{"formula": "indium gallium oxide (amorphous, 1 In per 5 Ga)", "case": "Ga atom (bonded to 4 O; 3.73 Å from the defect) at an O vacancy (charge 0; the missing O was bonded to 3 Ga; nearest metals Ga at 1.5 Å, Ga at 1.6 Å, Ga at 2.3 Å, In at 3.5 Å and Ga at 3.7 Å)", "xc": "LAK on r²SCAN geometries", "remark": "such values missed their lab check; a learned potential made the glass", "⁷¹Ga quadrupolar coupling constant C_Q [MHz]": -18.2}
{"formula": "amorphous In-Ga oxide (In:Ga = 1:2)", "case": "Ga atom (bonded to 5 O; 3.50 Å from the defect) at an O vacancy (charge +2; the missing O was bonded to 1 In and 2 Ga; nearest metals Ga at 2.1 Å, Ga at 2.2 Å, In at 2.9 Å, In at 3.3 Å and Ga at 3.4 Å)", "xc": "r²SCAN", "remark": "such values missed their lab check; a learned potential made the glass", "⁷¹Ga quadrupolar coupling constant C_Q [MHz]": 3.0, "quadrupolar asymmetry parameter ηQ": 0.73}
{"formula": "a-In–Ga–Zn–O with cation ratio In:Ga:Zn = 3:2:1", "case": "Ga atom (bonded to 4 O at 1.82 to 1.89 Å) (the higher in coupling of 2 such), pristine structure from quench run 7", "xc": "r²SCAN with semicore states", "remark": "such values missed their lab check; a learned potential made the glass", "⁷¹Ga quadrupolar coupling constant C_Q [MHz]": 20.5}
{"formula": "gallium zinc oxide (amorphous, 5 Ga per 1 Zn)", "case": "Ga atom (bonded to 4 O; to 5 O without the defect; 2.15 Å from the defect) at an O vacancy (charge +2; the missing O was bonded to 3 Ga; nearest metals Ga at 2.0 Å, Ga at 2.1 Å, Ga at 2.7 Å, Ga at 2.7 Å and Zn at 3.2 Å)", "xc": "HSE06 on r²SCAN geometries", "remark": "such values missed their lab check; a learned potential made the glass", "⁷¹Ga quadrupolar coupling constant C_Q [MHz]": 14.6}